DFT results

formula	space group	theory	result
Ag$_{2}$Se	Pn-3m, #224	CHGNet 0.3.0 (machine-learned potential)	elastic stiffness coefficient c$_{11}$ 41.90 GPa; elastic stiffness coefficient c$_{12}$ 42.64 GPa; elastic stiffness coefficient c$_{44}$ -0.28 GPa
InGaAlAs3	P3m1	LAK	directional harmonic mean hole mass ⟨1/m$_{h}$*⟩⁻¹ 0.162 m_0